Computed values

At the SevenNet-0 (machine-learned potential) level, MgPt2In in Fm-3m shows a formation energy of -0.65 eV/atom.
According to r2SCAN meta-GGA, K2PdS2 in Immm has a volume of 24.2 Å³/atom.